With TASK, we obtain for an O vacancy near the amorphous-Al2O3/bixbyite-In2O3(001) interface (1.1 Å from interface 2 in a-Al2O3, coordinated by 3 Al and 1 In) (remark: one site in one model; one charge is only metastable; a charge may be bound only by the small cell; the same calculation in HSE06 missed its lab check) a transition level above valence band of bixbyite In2O3 (+1/0) of 2.82 eV.